Simulation summary

At the DFT (PBEsol) level, cubic Co2 Fe1 Si1 [Fm-3m] (remark: doubtful) shows a density of states within about 0.2 eV of the Fermi level of 0.873 states/eV per atom and a spin polarisation near the Fermi level of -57.21 %.
At the r2SCAN meta-GGA level, the tetragonal Al2 Cu1 Ni1(110) surface [P4/mmm] (10.2 Å thick film) shows a density of states within about 0.2 eV of the Fermi level of 0.330 states/eV per atom.